Computed values

Formula & Functional & Remark & Result \\
\hline
amorphous Si87Li13 oxide & r2SCAN with HSE06's shift & a learned potential made the glass & computed E$_{Tauc}$ 7.467 eV; refractive index n at λ = 633 nm 1.483 \\
(HfO$_2$)$_{0.536}$(ZrO$_2$)$_{0.346}$(Ta$_2$O$_5$)$_{0.061}$(Al$_2$O$_3$)$_{0.056}$ glass & r2SCAN & a learned potential made the glass & low-frequency dielectric constant 18.138 \\